DFT results

Task: estimate the HSEsol result for TiSTe [P6₃mc, hexagonal].
Answer: theoretical band gap Eg 0.0 eV

Q: What does hybrid DFT (HSE06) give for Cs₃FI₂ [P3̄m1, trigonal]?
A: The theoretical band gap Eg is 4.8 eV.